Simulation summary

U2OsC2 in I4/mmm / r2SCAN / mean Bader charge (U) 1.84 e / mean Bader charge (Os) -0.56 e / mean Bader charge (C) -1.56 e
Tl₆TeS₂ in No. 157 / r2SCAN+rVV10 / mean Bader charge (Tl) 0.44 e / mean Bader charge (Te) -0.74 e / mean Bader charge (S) -0.97 e
BaMn₃P₄O₁₄ in No. 14 / r2SCAN+U / mean Bader charge (Ba) 1.71 e / mean Bader charge (Mn) 1.62 e / mean Bader charge (P) 3.87 e / mean Bader charge (O) -1.57 e
AuRuNb₂ in No. 139 / r2SCAN / mean Bader charge (Nb) 1.01 e / mean Bader charge (Ru) -0.77 e / mean Bader charge (Au) -1.26 e
AgPdY₂ in No. 225 / r2SCAN / mean Bader charge (Y) 1.63 e / mean Bader charge (Pd) -1.84 e / mean Bader charge (Ag) -1.41 e
MgCs₂SiS₄ in No. 70 / r2SCAN+rVV10 / mean Bader charge (Cs) 0.84 e / mean Bader charge (Mg) 1.66 e / mean Bader charge (Si) 2.67 e / mean Bader charge (S) -1.50 e
Cs₂CdSe₂O₆ in No. 166 / r2SCAN / mean Bader charge (Cs) 0.88 e / mean Bader charge (Cd) 1.37 e / mean Bader charge (Se) 1.96 e / mean Bader charge (O) -1.17 e
ZrTe₄Cl₆ in No. 2 / r2SCAN+rVV10 / mean Bader charge (Zr) 2.45 e / mean Bader charge (Te) 0.38 e / mean Bader charge (Cl) -0.66 e
Cu₂TlRbCl₄ in No. 23 / r2SCAN+rVV10 / mean Bader charge (Rb) 0.85 e / mean Bader charge (Tl) 0.74 e / mean Bader charge (Cu) 0.55 e / mean Bader charge (Cl) -0.67 e
Mn₃OF₈ in No. 9 / r2SCAN+U / mean Bader charge (Mn) 2.10 e / mean Bader charge (O) -0.87 e / mean Bader charge (F) -0.68 e
RaSe₃ in No. 113 / r2SCAN+rVV10 / mean Bader charge (Ra) 1.49 e / mean Bader charge (Se) -0.50 e
RuCu₃F₈ in No. 4 / r2SCAN+U / mean Bader charge (Cu) 1.22 e / mean Bader charge (Ru) 1.84 e / mean Bader charge (F) -0.69 e
IrCo₂Ti₃ in No. 123 / r2SCAN / mean Bader charge (Ti) 1.39 e / mean Bader charge (Co) -1.24 e / mean Bader charge (Ir) -1.69 e
CoNi₂Sb in No. 123 / r2SCAN / mean Bader charge (Ni) -0.13 e / mean Bader charge (Co) 0.04 e / mean Bader charge (Sb) 0.22 e
C₄H₁₂F₃FeN₂O₄S in No. 2 / r2SCAN+rVV10 / mean Bader charge (N) -1.10 e / mean Bader charge (H) 0.24 e / mean Bader charge (Fe) 2.05 e / mean Bader charge (C) 0.28 e / mean Bader charge (O) -1.41 e / mean Bader charge (S) 4.06 e
Sn₆Sc₅Y₅ in No. 38 / r2SCAN / mean Bader charge (Y) 1.27 e / mean Bader charge (Sc) 1.36 e / mean Bader charge (Sn) -2.19 e
BiLa₃O₆ in No. 148 / r2SCAN / mean Bader charge (La) 2.12 e / mean Bader charge (Bi) 1.86 e / mean Bader charge (O) -1.37 e
ZnAu₂Ti in No. 225 / r2SCAN / mean Bader charge (Ti) 1.56 e / mean Bader charge (Au) -1.01 e / mean Bader charge (Zn) 0.46 e
MgCuAgAu in F-43m / r2SCAN / mean Bader charge (Mg) 1.61 e / mean Bader charge (Cu) 0.09 e / mean Bader charge (Ag) -0.47 e / mean Bader charge (Au) -1.23 e
VCs₂I₅Cl in No. 8 / r2SCAN+U+rVV10 / mean Bader charge (Cs) 0.83 e / mean Bader charge (V) 1.55 e / mean Bader charge (I) -0.51 e / mean Bader charge (Cl) -0.64 e
PdTeBrCl in No. 2 / r2SCAN+rVV10 / mean Bader charge (Pd) 0.08 e / mean Bader charge (Te) 0.75 e / mean Bader charge (Br) -0.35 e / mean Bader charge (Cl) -0.48 e
ZnIr₂Ca₂Ge₃ in No. 8 / r2SCAN / mean Bader charge (Ca) 1.40 e / mean Bader charge (Ir) -1.36 e / mean Bader charge (Zn) 0.11 e / mean Bader charge (Ge) -0.06 e
AgRh₂NiSc₄ in No. 166 / r2SCAN / mean Bader charge (Sc) 1.54 e / mean Bader charge (Ni) -1.29 e / mean Bader charge (Rh) -1.89 e / mean Bader charge (Ag) -1.11 e
La3Sb2S in Immm / r2SCAN+rVV10 / mean Bader charge (La) 1.59 e / mean Bader charge (Sb) -1.65 e / mean Bader charge (S) -1.48 e